Formula, Space group, Case, Theory, Remark, ΔEf [eV]
SrIrO3, Cmcm, "neutral O vacancy (4-fold site), 30-atom cell, from the pure elements", DFT-PBE, -, 3.5
Pt2Si3, #194, "Pt_Si^0 (4-fold site), Si-rich limit, 30-atom supercell", MACE-MPA-0 (machine-learned potential), -, 1.7
HfReSi, #157, "Hf_Re^0, supercell size: 27 atoms, reference: pure elements", optB88-vdW, doubtful: it includes the strain energy of another functional's geometry, 1.6
MnPd, P4/mmm, "neutral Mn vacancy, 32-atom cell, Pd-rich", DFT-PBEsol, -, 1.3